First-principles data

When the band of the bend of CH bonded to two C and Ru (mixed with the C-C stretch of CH bonded to two C and Ru; the highest in wavenumber of 5 such; 2 modes per cell) at the reacting site before the step O-Ru(C5H5)* + HCOOH → O-Ru(O2CH)* + CpH (earlier: RuCp2 binds at O-H and loses Cp as CpH) on SiO2(101) (α-cristobalite, 4.9 single silanols/nm²) (cell covering 1.6 square nanometres) is calculated with DFT-PBEsol (remark: not checked against measurements; rough, from few k-points), the infrared intensity (per cell, summed over both in-plane directions) is 2.9 km/mol.
When the band of the scissor of NH2 bonded to Hf and Si (mixed with the scissor of NH2 bonded to Si; one mode per cell) at the reacting site after the step N-H* + HfCl4 → N-HfCl3* + HCl on (10-10) face of beta-Si3N4 carrying 4.5 NH2 sites and 4.5 NH sites per nm² (cell covering 1.3 square nanometres) is calculated with r²SCAN+rVV10 (remark: not checked against measurements; the product may have lower forms), the infrared intensity (per cell, field normal to the surface) is 21 km/mol.